| crystal | system | functional | remark | stacking energy relative to AcB CbA [meV per unit cell] | van der Waals gap (distance between facing atomic planes) [Å] |
|---|---|---|---|---|---|
| bilayer of BiTeI (Te-Bi-I from the bottom) on BiTeI (I-Bi-Te from the bottom) midway between AcB CbA and AcB AcB stacking | anion positions in capital letters, lowest atomic plane first | rev-vdW-DF2 | not checked against measurements; sensitive to the choice of valence shells | 12.71 | 3.256 |